Calculated properties

compound, space group, system, method, remark, result
Ga3Al5P8, Amm2, "neutral P vacancy (site 6 of 6), 32-atom cell", DFT (r2SCAN), doubtful, calculated largest eigenvalue gap in the neighborhood of the Fermi level 0.974 eV
trigonal Cd3SSe2, No. 157, -, hybrid DFT (HSE06), -, calculated largest eigenvalue gap in the neighborhood of the Fermi level 1.690 eV; calculated energy of the lowest unoccupied state relative to the highest occupied state 1.690 eV
rhombohedral RbRuCl6, No. 166, -, hybrid DFT (HSE06), -, calculated largest eigenvalue gap in the neighborhood of the Fermi level 1.821 eV; calculated energy of the lowest unoccupied state relative to the highest occupied state 1.821 eV; highest spin magnetic moment among all atomic sites 2.041 Bohr magnetons
MgCd4Zn3S8, P3m1, -, DFT (r2SCAN), -, calculated largest eigenvalue gap in the neighborhood of the Fermi level 1.764 eV; calculated energy of the lowest unoccupied state relative to the highest occupied state 1.764 eV